Task: estimate the DFT-PBEsol result for a substitutional N impurity at the O site (4-fold site) in InAlO3 (P6_3/mmc, #194) (1 in 18).
Answer: substitution energy 5.26 eV

Task: estimate the DFT-PBEsol result for a neutral Si vacancy in SiGe7 (Cm, #8) (32-atom cell).
Answer: density of states within about 0.4 eV of the Fermi level 0.150 states/eV per atom